First-principles data

Compound & Space group & Case & Theory & Result & experiment \\
\hline
cubic La$_4$Si$_3$ & No. 220 & - & HSE & calculated band gap 0.00 eV & - \\
orthorhombic Ti$_2$GeO$_6$ & No. 60 & - & r²SCAN & calculated band gap 2.86 eV & - \\
tetragonal Ag$_7$Ru$_6$Ge$_2$Si$_3$ & No. 123 & - & r²SCAN & E$_{form}$ -0.21 eV per atom & - \\
Sc6AlB8O3 & P-3m1 & - & r²SCAN & E$_{form}$ -1.56 eV per atom & - \\
hexagonal Pd$_5$Ba (21$\bar{3}$1) & No. 191 & - & r²SCAN & surface energy per unit area 1.29 J/m2 & - \\
trigonal IrInAg$_2$O$_4$ & No. 162 & temperature: 300, grain: 50, mass of: In, mass: 27.0 & Boltzmann equation in r2SCAN, with In's mass set to 27 & share of κ$_{lat}$ due to interband phonon tunnelling at room temperature (r2SCAN, Boltzmann equation, mass substitution on one element) 2.06 %; relative weight of four-phonon processes in the scattering of heat-conducting phonons at room temperature after changing the mass of one atomic species (r2SCAN Boltzmann transport) 15.0 %; phonon mean free path at 50% cumulative lattice thermal conductivity at room temperature (BTE, r2SCAN, one element's mass changed) 124.7 nm; a-axis lattice thermal conductivity κ$_{lat}$ at room temperature with mass substitution on one element (r2SCAN, phonon BTE) 18.99 W/m-K; r2SCAN lattice thermal conductivity κ$_{lat}$ in the b direction at room temperature from the Boltzmann transport equation with one element's mass altered 18.99 W/m-K; r²SCAN Boltzmann transport lattice thermal conductivity κ$_{lat}$ along c at room temperature with an artificial mass for one element 10.99 W/m-K & - \\
orthorhombic RhTe$_2$ (rhodium ditelluride) & No. 62 & - & GGA-PBEsol & volumetric mass density 8.50 g/cm^3; energy relative to competing phases 27 meV atom⁻¹; DOS at the Fermi level 0.41 per eV per atom & RhTe2 (pyrite, Pa-3): density 8.89 g/cm³ (polycrystal, X-ray density from lattice parameter) \\
monoclinic CuCs$_3$O$_3$ & No. 14 & - & r2SCAN+U & volumetric mass density 5.34 g/cm^3; energy relative to competing phases 51 meV atom⁻¹ & - \\
hexagonal Mo$_2$Se$_3$S & No. 187 & temperature: 300, mass of: Mo, mass: 183.8 & Boltzmann equation in r2SCAN+rVV10, with Mo's mass set to 183.8 & Tr(κ$_{ph}$)/3 at room temperature from the phonon Boltzmann equation at the r2SCAN level, with one atomic species assigned a different mass 35.26 W/m-K; largest eigenvalue of κ$_{lat}$ (r2SCAN, phonon BTE, T = 300 K, one element's mass altered) 52.30 W/m-K; r2SCAN BTE phonon thermal conductivity κ$_{ph}$ in the direction of poorest heat conduction at room temperature, with one element assigned a different mass 1.18 W/m-K; ratio of maximum to minimum directional lattice thermal conductivity at room temperature from the Boltzmann transport equation with r2SCAN and an altered atomic mass for one element 44.20; κ$_{lat}$ (avg., isotopically pure, 300 K, r2SCAN-BTE, mass of one element modified) 47.54 W/m-K; mean fractional linewidth ⟨Γ/ω⟩ at room temperature from the phonon BTE (r2SCAN, one element assigned a different mass) 0.23 % & - \\
tetragonal Pd$_2$CuO$_3$ & No. 131 & temperature: 300 & Boltzmann equation in PET-MAD, on a structure that the potential relaxed and DFT didn't & mean lattice thermal conductivity κ$_L$ at room temperature (BTE, machine learning potential) 31.06 W/m-K; largest eigenvalue of the κ$_l$ tensor at room temperature (MLIP + BTE) 37.87 W/m-K; κ$_L$ along the lowest-κ direction at room temperature (MLIP, BTE) 27.65 W/m-K; κ$_L$,max/κ$_L$,min at room temperature (MLIP, BTE) 1.37; κ$_L$,avg (300 K, isotopically pure, BTE, MLIP) 32.31 W/m-K; phonon ⟨Γ/ω⟩ at room temperature (MLIP, BTE) 0.95 % & - \\
CuAl2-type iron distannide & - & - & r²SCAN & maximum local magnetic moment 2.50 Bohr magnetons; magnetization 0.00 T; Fermi-level spin polarization magnitude 0.00 %; energy gain of the FM state over the most stable alternative spin configuration -63 meV per magnetic atom & ordered moment 1.6 μB (tetragonal, for Fe, neutron diffraction) \\
Sb2Te & P-3m1 & - & r2SCAN+rVV10 & volumetric mass density 6.54 g/cm^3; energy relative to competing phases 30 meV atom⁻¹; cohesive energy 2.74 eV per atom; DOS at the Fermi level 0.45 per eV per atom & - \\
YRu3B2 & P6/mmm & - & r²SCAN & shear elastic modulus 111 GPa; Young's modulus (Y) 289 GPa & - \\
cubic CoTiLiSi & No. 216 & temperature: 900, bands: hse06, carriers: holes, doping: 19 & AMSET without the carriers' screening of phonons (r2SCAN's bands fitted to HSE06's, with spin-orbit coupling) & p-type Seebeck coefficient S (10¹⁹ cm⁻³, 900 K, AMSET) 662 μV K⁻¹; peak thermoelectric power factor (PF) for holes calculated with AMSET at 900 K 79.6 μW/(cm K²); doping-optimised p-type AMSET power factor along the most favourable axis at 900 K 79.6 μW/(cm K²); ratio of the maximum p-type power factor along the best axis to the worst-axis power factor at the same carrier concentration (AMSET, 900 K) 1.0; maximum p-type thermoelectric figure of merit at 900 K (assumed κ$_L$) 2.72 & - \\
Li3Ti4O8 & Pmm2 & - & r²SCAN & cell volume per atom 9.2 Å³ per atom & - \\
Rh6Sn5Bi & P-6 & - & r²SCAN & electrical resistivity due to phonon scattering at room temperature along the least resistive direction 4.56 micro-ohm cm; ratio of the largest to the smallest principal resistivity 12.72; phonon contribution to the resistivity at 77 K (Ziman formula, r2SCAN meta-GGA) 2.22 micro-ohm cm; phonon-limited (1/ρ)(dρ/dT) at room temperature from r2SCAN 0.351 % per K; r2SCAN Drude scattering time τ at room temperature 19.1 fs; ħω_p (r²SCAN) 4.65 eV & - \\